(11-20) Cs2 O1 surface (R-3m), film thickness 10.7 Å by HSE06@PBE => electron affinity (EA) 1.39 eV [experimental value: Cs2 O1 (R-3m): electron affinity = 0.6 eV (n-type)]
(11-20) ordered Mg0.5Zn0.5O surface (P3m1), film thickness 8.2 Å by DFT-PBE => electron affinity (EA) 3.63 eV
(100) layered perovskite LiLaTiO4 surface, film thickness 9.4 Å by PBEsol+U => electron affinity (EA) 2.15 eV
Bi1 Sb3 Te6, 2D sheet by DFT-PBEsol => electron affinity (EA) 4.34 eV
1T-SnSe2 (P-3m1), sheet, 4 layers by DFT-r2SCAN => electron affinity (EA) 5.31 eV [experimental value: SnSe2 (P-3m1): electron affinity = 5.18 eV (n-type)]
(100) Ge1 Mg1 O3 surface (C2/m), film thickness 21.3 Å by DFT-PBEsol => electron affinity (EA) 4.52 eV
(110) chalcopyrite-type ZnSnSb2 surface, film thickness 4.4 Å by DFT-HSE06 => electron affinity (EA) 4.14 eV
BiSbS3, sheet by rSCAN (remark: doubtful) => electron affinity (EA) 4.59 eV